First-principles data

* As_Ga near the Al₂O₃/cation-terminated In₀.₅Ga₀.₅As(001) interface, 0.6 Å into In₀.₅Ga₀.₅As from interface 1 (cation-terminated top (001) face of In₀.₅Ga₀.₅As, in contact with Al₂O₃): TASK (remark: one site in one model; one charge is only metastable; the same calculation in HSE06 missed its lab check) Et − Ev (+2/0), In₀.₅Ga₀.₅As -0.02 eV, Et − Ev (+1/0), In₀.₅Ga₀.₅As -0.37 eV, Et − Ev (0/-1), In₀.₅Ga₀.₅As 1.77 eV, Et − Ev (0/-2), In₀.₅Ga₀.₅As 1.70 eV, Et − Ev (-1/-2), In₀.₅Ga₀.₅As 1.62 eV